{"formula": "B2 VRu", "case": "+3% biaxial strain in the (110) plane, other dimensions held", "xc": "r2SCAN meta-GGA", "density of states within about 0.2 eV of the Fermi energy [states/eV per atom]": 1.723, "⟨vF⟩ [10⁵ m/s]": 2.836, "strain energy per atom [meV per atom]": 41.79, "mean in-plane stress σ∥ (positive = tensile) [GPa]": 15.38}
{"formula": "Ru2Pt", "sg": "P-62m, no. 189", "case": "on the lattice of Ru2Ni", "xc": "vdW-DF2", "density of states within about 0.2 eV of the Fermi energy [states/eV per atom]": 1.210}
{"formula": "Re3Ga", "sg": "Fm-3m, no. 225", "case": "on the lattice of Mn3Ga", "xc": "HSE06 hybrid DFT", "density of states within about 0.2 eV of the Fermi energy [states/eV per atom]": 0.793}
{"formula": "Zr3Ru", "sg": "Immm, no. 71", "xc": "HSE06 hybrid DFT", "density of states within about 0.2 eV of the Fermi energy [states/eV per atom]": 0.768, "⟨vF⟩ [10⁵ m/s]": 3.534}
{"formula": "TiRuNiZn", "sg": "Pmmm, no. 47", "xc": "HSE06 hybrid DFT", "density of states within about 0.2 eV of the Fermi energy [states/eV per atom]": 0.199, "⟨vF⟩ [10⁵ m/s]": 4.032}
{"formula": "Mn7Al2", "sg": "P-3m1, no. 164", "xc": "PBEsol+SOC", "remark": "doubtful", "density of states within about 0.2 eV of the Fermi energy [states/eV per atom]": 1.021, "largest on-site spin moment [μ_B]": 2.226, "largest absolute orbital contribution to an atom's magnetic moment [μ_B]": 0.026}
{"formula": "zinc diphosphide (ZnP2)", "sg": "P63/mmc, no. 194", "xc": "DFT (PBEsol)", "remark": "doubtful", "density of states within about 0.2 eV of the Fermi energy [states/eV per atom]": 0.338}
{"formula": "Nb2IrCo3", "sg": "R-3m, no. 166", "case": "on the lattice of Zr2IrCo3", "xc": "WC", "density of states within about 0.2 eV of the Fermi energy [states/eV per atom]": 1.618, "near-EF spin polarization [%]": -13.73, "largest on-site spin moment [μ_B]": 0.672}
{"formula": "Sn3S3Se2Te", "sg": "P3m1", "case": "on the lattice of Zr3S3Se2Te", "xc": "DFT-LDA", "density of states within about 0.2 eV of the Fermi energy [states/eV per atom]": 0.192}
{"formula": "PdRh2", "sg": "P-3m1", "xc": "DFT (PBEsol)", "density of states within about 0.2 eV of the Fermi energy [states/eV per atom]": 1.635, "⟨vF⟩ [10⁵ m/s]": 3.577, "orientationally averaged unscreened plasma frequency [eV]": 7.598, "in-plane Drude plasma frequency [eV]": 7.931, "Drude plasma energy ħω_p along the c axis [eV]": 6.884, "product of resistivity and electron mean free path, averaged over directions [10⁻¹⁶ Ω m²]": 4.287}
{"formula": "Zr2Cu2GeSiSb2", "sg": "P-4m2", "xc": "HSE06 hybrid DFT", "density of states within about 0.2 eV of the Fermi energy [states/eV per atom]": 0.123}
{"formula": "ordered TiNiCuIn0.5Al0.5", "sg": "P-4m2, no. 115", "case": "on the lattice of Ti2Pt2Cu2InAl", "xc": "DFT (PBEsol)", "density of states within about 0.2 eV of the Fermi energy [states/eV per atom]": 0.579}
{"formula": "B2 LuZn", "sg": "Pm-3m", "xc": "DFT (PBEsol)", "density of states within about 0.2 eV of the Fermi energy [states/eV per atom]": 0.847, "⟨vF⟩ [10⁵ m/s]": 3.998}
{"formula": "ordered Si2.5Ge0.5C2", "sg": "Cm, no. 8", "xc": "r2SCAN+SOC", "density of states within about 0.2 eV of the Fermi energy [states/eV per atom]": 0.088}
{"formula": "ordered NbGa0.5Al1.5", "sg": "R-3m, no. 166", "case": "at 6 GPa", "xc": "BEEF-vdW", "density of states within about 0.2 eV of the Fermi energy [states/eV per atom]": 0.569}
{"formula": "CuGaAl", "sg": "F-43m", "xc": "TPSS", "density of states within about 0.2 eV of the Fermi energy [states/eV per atom]": 0.281, "⟨vF⟩ [10⁵ m/s]": 11.82}